DFT results

Task: estimate the r2SCAN+rVV10//rev-vdW-DF2 result for the reaction SiI2* → SiI* + I* on Si-terminated hexagonal MoSi2(10-11) (remark: the same calculation in rev-vdW-DF2 missed its lab check; the surface itself rearranges).
Answer: activation energy from the adsorbed reactant 0.16 eV

Q: What does rev-vdW-DF2 give for the decomposition of surface-bound CH₃NH₂ to surface-bound CH₃ and NH₂ on aluminum-terminated Ni₂Al₃(10-11) (remark: this method missed its lab check)?
A: The activation energy from the adsorbed reactant is 1.70 eV and the apparent activation energy relative to the gas-phase reactant is 0.39 eV.

Task: estimate the r2SCAN+rVV10//rev-vdW-DF2 result for the reaction CH4* → CH3* + H* on Al-terminated γ-TiAl(110) precovered with 4.4 Al(CH3) per nm² (supercell area of 1.37 nm²) (remark: the same calculation in rev-vdW-DF2 missed its lab check on clean surfaces' barriers; the slab's lower magnetic state isn't used).
Answer: activation energy from the adsorbed reactant 1.89 eV, reverse barrier height, E_b,rev, from products at infinite separation on the surface 1.25 eV, apparent activation energy relative to the gas-phase reactant 1.74 eV and ΔE_TS relative to the clean surface (gas-phase reference for both) 0.33 eV

Task: estimate the optB88-vdW//rev-vdW-DF2 result for Al(CH₃)₂Cl* → Al(CH₃)Cl* + CH₃* on the Al/Co-terminated CoAl(110) surface with 14.3 preadsorbed Al atoms/nm² (supercell area of 0.91 nm²) (remark: the same calculation in rev-vdW-DF2 missed its lab check on clean surfaces' barriers; it may split as it lands).
Answer: activation energy from the adsorbed reactant 0.07 eV

Task: estimate the RPBE//rev-vdW-DF2 result for the surface reaction SiHCl₃* → SiHCl₂* + Cl* on the silicon-terminated (111) face of C54-phase TiSi₂ at an initial N(CH₃)₂ coverage of 3.7 per nm² (supercell area of 1.36 nm²) (remark: the barrier may be too high, as the path starts above the reactants' lowest state; the surface itself rearranges; only an estimate, as no saddle converged; the reactant is unbound in this method, so this means little).
Answer: activation energy from the adsorbed reactant 2.42 eV

Q: What does r2SCAN+rVV10//rev-vdW-DF2 give for the reaction SiHCl3* → SiCl3* + H* on Co/Si-terminated CoSi(100) precovered with 8.5 Cl per nm² (1.17 nm² cell) (remark: the same calculation in rev-vdW-DF2 missed its lab check on clean surfaces' barriers; the surface itself rearranges; the layer rearranges into a higher form than its reference, and a lower one may exist; the slab's lower magnetic state isn't used)?
A: The activation energy from the adsorbed reactant is 1.85 eV.

Q: What does optB88-vdW//rev-vdW-DF2 give for Si₃H₈* → SiH₃SiHSiH₃* + H* on Cl-precovered, Si-terminated Mo₃Si(110) (8.9 Cl/nm²) (supercell area of 1.35 nm²) (remark: the same calculation in rev-vdW-DF2 missed its lab check on clean surfaces' barriers; the saddle has no imaginary mode on a rigid slab; the layer rearranges into a higher form than its reference, and a lower one may exist; the barrier may be too low, as DFT didn't follow the whole path; the saddle is mainly another motion than the bond's breaking)?
A: The activation energy from the adsorbed reactant is 2.61 eV and the apparent activation energy relative to the gas-phase reactant is 2.12 eV.

Q: What does RPBE//rev-vdW-DF2 give for the reaction BH3* → BH2* + H* on Mo(110) precovered with 10.7 O per nm² (1.12 nm² cell) (remark: the layer rearranges into a higher form than its reference, and a lower one may exist; the layer has a lower arrangement that the search missed)?
A: The activation energy from the adsorbed reactant is 0.16 eV.